compound & space group & system & method & remark & E_form [eV] \\
\hline
Mo₃VTe₈ & Pmm2, No. 25 & neutral vanadium interstitial, 24-atom cell, μi = μi(pure element) & MACE-MPA-0 (machine-learned potential) & doubtful: it includes the strain energy of another functional's geometry & 0.78 \\
MgY₅Sc₄ & P4/mmm, No. 123 & neutral magnesium interstitial (Mgᵢ), 40-atom cell, μi = μi(pure element) & r2SCAN & doubtful: it includes the strain energy of another functional's geometry & 1.84 \\
CaMgGe & P31m & neutral Mg vacancy, 27-atom cell, from the pure elements & BLYP & doubtful: it includes the strain energy of another functional's geometry & 1.24 \\
CaAg6Al6 & C2/m & neutral Ca-on-Ag antisite (site 1 of 3), 26-atom cell, from the pure elements & r2SCAN & - & -1.05 \\
Ta₆Nb & R3̄, No. 148 & neutral niobium-site vacancy (VNb), supercell size: 35 atoms, chemical potential limit: Ta-rich & MS1 & doubtful: it includes the strain energy of another functional's geometry & 3.31 \\
MgLaGa2Al & I-4m2 & neutral Mg-on-Ga antisite, 25-atom cell, from the pure elements & HSE06 & doubtful: it includes the strain energy of another functional's geometry & 1.03 \\
RbVN₂ & Fd3̄m, No. 227 & neutral nitrogen-site vacancy (v_N), 32-atom cell, μi = μi(pure element) & r2SCAN+D3(BJ) & - & 2.87 \\
Mg₃La₃Ir₂Au & P31m, No. 157 & neutral magnesium interstitial (Mgᵢ), 27-atom cell, μi = μi(pure element) & vdW-DF3-opt2 & doubtful: it includes the strain energy of another functional's geometry & 2.99 \\